Calculated properties

Crystal, Case, Functional, Remark, "Mo 3d5/2 binding energy (referenced to the Fermi level, calibrated to one measured line) [eV]", Mo 3d5/2 binding energy shift relative to the substrate peak [eV]
clean Mo(110) surface, "surface Mo atom (bonded to 10 Mo, and to 2 O of the adsorbate; 0.1 Å above the adsorbate-free surface's top heavy atom) beside intact adsorbed hexafluoroacetylacetone (enol), coverage 0.89 per nm²", RPBE ΔSCF on r²SCAN+rVV10 geometries, "its lab check passed, but had no case like this", 227.99, 0.10